{"formula": "bare Ru(0001) versus methylated amorphous SiO2 (a model of SiOCH), with 2.8 Si-CH3 and 1.4 OH per nm²", "case": "initial uptake of RuO4 after the inhibitor 1,2,4-triazole (100 Pa; a layer with a one-molecule gap in each cell wherever it stays), precursor at 10 Pa", "xc": "transition-state theory on r²SCAN+rVV10 (no better than guessing on published processes)", "remark": "this method missed its lab check on sticking probabilities; first steps on ideal surfaces, not a film's selectivity; one patch of a glass that a learned potential made; the slab may have a lower form; this approach missed its lab check on selectivity; uptake on Ru(0001) may be too high; uptake on SiOCH may be too low", "log10 of the uptake selectivity for Ru(0001) over SiOCH (ratio of rates) at 150 °C": 13.2, "log10 of the uptake selectivity for Ru(0001) over SiOCH (ratio of rates) at 250 °C": 11.5, "log10 of the uptake selectivity for Ru(0001) over SiOCH (ratio of rates) at 350 °C": 10.2}